Computed values

optB88-vdW//rev-vdW-DF2 predicts that HCOOH on O-precovered Ru(0001) (9.8 O/nm²) (surface cell area 1.02 nm²) (remark: the same calculation in rev-vdW-DF2 missed its lab check on clean surfaces) has a surface binding energy of the adsorbate, Eb (negative if bound) of -0.97 eV and a change in E_ads with respect to the pristine surface (positive = less strongly bound) of -0.10 eV. r2SCAN+rVV10 predicts that Ta(NMe2)5 adsorbed on GaN(0001), with OH on three in four of the top Ga atoms and H2O on the rest (coverage 0.95 per nm², intact) (remark: not checked against measurements; the slab has an unscreened polarization field; the surface is metastable, as it has a lower form) has an adsorption energy, negative when adsorption is favourable of -0.83 eV. RPBE//rev-vdW-DF2 predicts that HCOOH adsorbed on Ir(111) precovered with 7.8 CO per nm² (1.03 nm² cell) (remark: the same calculation in rev-vdW-DF2 missed its lab check on clean surfaces) has a surface binding energy of the adsorbate, Eb (negative if bound) of 0.68 eV and a change in E_ads with respect to the pristine surface (positive = less strongly bound) of 0.74 eV. r2SCAN+rVV10//rev-vdW-DF2 predicts that MoI4 on O-precovered Mo(110) (10.7 O/nm²) (surface cell area 1.12 nm²) (remark: the same calculation in rev-vdW-DF2 missed its lab check on clean surfaces; the layer rearranges into a higher form than its reference, and a lower one may exist; it may split as it lands; the layer has a lower arrangement that the search missed) has a surface binding energy of the adsorbate, Eb (negative if bound) of -3.58 eV. rev-vdW-DF2 gives HCHO adsorbed on Rh(111) precovered with 1.9 (Cp) per nm² (1.57 nm² cell) (remark: this method missed its lab check on clean surfaces) a surface binding energy of the adsorbate, Eb (negative if bound) of -1.13 eV. RPBE//rev-vdW-DF2 gives Co(iPr-dad)2 adsorbed on Si-terminated CoSi2(111) precovered with 0.7 iPr-dad per nm² (1.49 nm² cell, iPr-dad: 1,4-diisopropyl-1,4-diazabutadiene) (remark: the same calculation in rev-vdW-DF2 missed its lab check on clean surfaces) a surface binding energy of the adsorbate, Eb (negative if bound) of 0.57 eV and a change in E_ads with respect to the pristine surface (positive = less strongly bound) of 0.16 eV. r2SCAN+rVV10 gives Mo(CO)6 on an a-HfO2 slab with a surface density of 6.7 F per nm² (intact molecule, surface coverage 0.84 nm^-2) (remark: not checked against measurements; one small patch, and a learned potential made the glass; the surface is metastable, as it has a lower form) an adsorption energy, negative when adsorption is favourable of -0.98 eV.